Computed values

- amorphous InGaZnO_x (In/Ga/Zn molar ratio 1/4/1), 12 In atoms, pristine, quenched model 3: r²SCAN (remark: not checked against measurements; a learned potential made the glass) mean initial-state In 1s binding-energy shift (of the 8 bonded to 5 O, relative to the mean of all) 0.02 eV, mean initial-state In 1s binding-energy shift (of the 4 bonded to 6 O, relative to the mean of all) -0.04 eV